Simulation summary

tetragonal SrMgF4 (I4_1/a) | r2SCAN | mh* (ab plane) 11 mₑ | c-axis hole effective mass 20 mₑ
monoclinic SrGeSe3 (P2_1/c) | r²SCAN+rVV10 | hole effective mass at 11° from the normal to the bc plane 0.23 mₑ | hole band mass in a direction inclined at 11° to [001] 1.7 mₑ | hole effective mass along b 4.6 mₑ
monoclinic Li5BrO6 (C2/m) | r2SCAN | hole effective mass along b 1.8 mₑ | hole eff. mass (9° from [101]) 2.0 mₑ | hole eff. mass (8° from [10−1]) 6.3 mₑ
C10H12O4S (P21) | r²SCAN+rVV10 | hole effective mass along b 1.7 mₑ | hole effective mass at 2 degrees from the crystallographic a direction 23 mₑ
monoclinic Mg3V2Si4O14 (C2/c) | r²SCAN+U | c-axis hole effective mass 2.0 mₑ
monoclinic BeGaF5 (C2/c) | r2SCAN | hole effective mass at 6° from the normal to the bc plane 3.8 mₑ | hole effective mass along b 6.2 mₑ | hole band mass in a direction inclined at 6° to [001] 15 mₑ
RbTiCl4 (C2/c) | r²SCAN+U+rVV10 | hole band mass in a direction inclined at 7° to [001] 1.7 mₑ | hole effective mass along b 9.4 mₑ | hole effective mass at 7° from the normal to the bc plane 10 mₑ
rhombohedral Sr3HoRhO6 (R-3c) | r2SCAN | mh* (ab plane) 4.9 mₑ | c-axis hole effective mass 5.5 mₑ
γ-PdCl2 (P21/c) | r²SCAN+rVV10 | hole effective mass along b 1.1 mₑ | hole band mass in a direction inclined at 5° to [001] 1.7 mₑ | hole effective mass at 5° from the normal to the bc plane 2.6 mₑ
C22H24CuN4O4 (P-1) | r²SCAN+rVV10 | hole effective mass at 2 degrees from the crystallographic a direction 17 mₑ
triclinic Cs2Se4S (P-1) | r²SCAN+rVV10 | hole eff. mass (17° from [011]) 0.61 mₑ | hole effective mass at 5 degrees from the crystallographic a direction 3.3 mₑ | hole eff. mass (9° from [01−1]) 10 mₑ
tetragonal Cs2CeI2Br4 (I4/mmm) | r²SCAN+rVV10 | mh* (ab plane) 1.9 mₑ | c-axis hole effective mass 0.86 mₑ
monoclinic Ba2GeO4 (P2_1/c) | r2SCAN | hole effective mass along b 2.8 mₑ | hole effective mass at 25° from the normal to the bc plane 4.3 mₑ | hole band mass in a direction inclined at 25° to [001] 21 mₑ
monoclinic Rb3Sb2Br9 (P2_1/c) | r²SCAN+rVV10 | hole effective mass at 4° from the normal to the ab plane 0.68 mₑ | hole effective mass along b 1.8 mₑ | hole effective mass at 4 degrees from the crystallographic a direction 2.2 mₑ
monoclinic Pb2Cu(AsO4)2 (C2/m) | r2SCAN | hole effective mass at 4 degrees from the crystallographic a direction 4.3 mₑ | hole effective mass along b 5.1 mₑ | hole effective mass at 4° from the normal to the ab plane 19 mₑ
Ag6BrF7 (R3) | r2SCAN | mh* (ab plane) 1.5 mₑ | c-axis hole effective mass 8.9 mₑ